First-principles data

Crystal  Symmetry  Case  Method  Remark  Result
Sb4Se3Te3  -  isolated sheet  TPSS  doubtful  ionization energy 5.22 eV
BaO6SnSrTi  I-4  -  r²SCAN  doubtful: the cell and its end members may not have kept one structure  formation energy referenced to the I4/m phases of Sr2TiSnO6 and Ba2TiSnO6 9.905 meV atom⁻¹